Calculated properties

crystal	symmetry	case	theory	remark	result
monoclinic AsSc3Te	P21/m	(100)-oriented surface, 19.2 Å thick film	r2SCAN+SOC	-	WF 2.69 eV
orthorhombic MoS3SeW	Pmn21	2D form, 2L	HSE06+D3	doubtful	electron affinity χ 4.34 eV
trigonal In3Ni2	P-3m1	Ti(Ni) defect, sublattice concentration 1/12	r2SCAN+rVV10	doubtful: it includes the strain energy of another functional's geometry	substitution energy E_sub 1.06 eV
tetragonal Ag2CdS4Si	I-42m	-	HSE06 hybrid DFT	-	mean atomic volume 22.5 Å3/atom
tetragonal AgAl3In2Se8	P-4	-	PET-OMAD-S+D3(BJ) (machine-learned potential)	-	mean atomic volume 24.3 Å3/atom
tetragonal AuCuZr	I4mm	-	DFT (PBEsol)	without LO-TO splitting	maximum zone-center phonon frequency (no LO-TO splitting) 212 cm^-1
orthorhombic AISe (AgInSe2)	Pna21	(100)-oriented surface, 7.3 Å thick film	PET-OMat-S+D3(BJ) (machine-learned potential)	-	specific surface energy 0.40 J/m^2
monoclinic Bi2F8Fe	C2/m	(100)-oriented surface, 9.3 Å thick film	HISS	-	electron affinity χ 2.50 eV
orthorhombic AgScSe4Zr	Imma	neutral V(Sc) defect, periodic cell with 28 atoms	r2SCAN meta-GGA	-	average nearest-neighbor outward relaxation at the defect site 0.045 Å; greatest distance moved by any host atom 0.158 Å
monoclinic ordered Ga0.875Al0.125P	Pm	-	r2SCAN meta-GGA	-	unit-cell parameter a 6.339 Å; unit-cell edge length b 7.695 Å; lattice constant c 6.658 Å
trigonal Au2MoPd2	P-3m1	(10-10)-oriented surface, 7.2 Å thick film	HSE12s	-	electronic DOS in a window of about ±0.2 eV centered on the Fermi energy 0.499 states/eV per atom
trigonal barium manganese niobate (Ba3MnNb2O9)	P-3m1	neutral V(O) defect (next to 2 Nb), vs. pure elements, 30 atoms/cell	vdW-DF2	doubtful: it includes the strain energy of another functional's geometry	energy of formation 6.37 eV
monoclinic Br9Nb2S4Tl5	C2/m	-	optB88-vdW	-	calculated largest energy gap near the Fermi level 1.709 eV; calculated energy gap between occupied and unoccupied states 1.709 eV
tetragonal BiPb2Pd10Sb	I4/mmm	-	MACE-MPA-0 (machine-learned potential)	-	isotropic aggregate V_S 1.624 km s⁻¹; Debye temperature Θ_D from the average sound velocity 205.3 K
tetragonal BaFe2O6Sr2	I4/mmm	(101)-oriented surface, 7.6 Å thick film	PBEsol+DMFT	not the ground state	largest screened d-shell local moment in the paramagnetic phase 4.690 μB; largest instantaneous d-shell moment m_inst 4.719 μB
orthorhombic LaNi3PdPt	Imma	-	r2SCAN meta-GGA	-	Debye temperature Θ_D from the average sound velocity 320.5 K
tetragonal CsMg2RbSb2	P4mm	neutral V(Cs) defect, vs. pure elements, 24 atoms/cell	HSE06 hybrid DFT	doubtful: it includes the strain energy of another functional's geometry	energy of formation 2.05 eV
rhombohedral LaRhSr2	R3m	(11-20)-oriented surface, 10.4 Å thick film	N12	-	electronic DOS in a window of about ±0.2 eV centered on the Fermi energy 0.900 states/eV per atom
rhombohedral PdRh2Ru	R-3m	(11-20)-oriented surface, 5.4 Å thick film	r2SCAN meta-GGA	-	electronic DOS in a window of about ±0.2 eV centered on the Fermi energy 1.448 states/eV per atom
monoclinic AgInMgSe3	Cm	(010)-oriented surface, 8.5 Å thick film	HSE12s	-	calculated E_gap 2.47 eV
cubic trisilver arsenate (Ag3AsO4)	P-43n	Mn(Ag) defect, sublattice concentration 1/12	r2SCAN meta-GGA	-	avg. dopant–NN distance (4 neighbors) 2.067 Å; relative change in volume per atom -0.205 %
FeSn2	I4/mcm	Ti substituting for Fe, 1 in 8	PBEsol+DMFT	not the ground state	largest screened d-shell local moment in the paramagnetic phase 1.857 μB; largest instantaneous d-shell moment m_inst 2.312 μB
Co2ZnSi	P4/mmm	(110) surface, 15.2 Å film	HSE06 hybrid DFT	doubtful: it includes the strain energy of another functional's geometry	specific surface energy 1.98 J/m^2
rhombohedral FeMn3Si4	R3	neutral V(Fe) defect, vs. pure elements, 32 atoms/cell	r2SCAN meta-GGA	-	energy of formation 1.48 eV